Simulation summary

DFT-LDA gives a sheet of VO2 a density of states within about 0.2 eV of the Fermi energy of 0.534 states/eV per atom, a spin polarization ratio near the Fermi energy of 89.38 % and a largest local magnetic moment (spin contribution) of 0.731 μ_B.
DFT (PBE) predicts that DyFe8NiSi2 (I41/amd) has a volume per atom of 12.8 Å³ per atom.
DFT-LDA gives WMoS6 (P21) an electron effective mass of 0.74 m0.
PBE+U gives CaPrCr2O6 (Pmn21) a lattice constant a of 7.703 Å, a length of lattice vector b of 5.528 Å and a lattice parameter c of 5.423 Å.
PET-OMat-S (machine-learned potential) predicts that Ru2Co3Si10 (I4/mmm) has a bulk modulus of 165 GPa.
DFT (PBE) predicts that Pb2BiPO6 (P4/mmm) has a N(EF) of 0.149 states/eV per atom.
DFT (PBE) gives ZrTiSi2 (P21/m) a volume per atom of 16.4 Å³ per atom.
rSCAN predicts that NbVO5 (Cm) ((001) plane strained biaxially by +0.8%) (remark: doubtful) has an electron effective mass of 1.28 m0.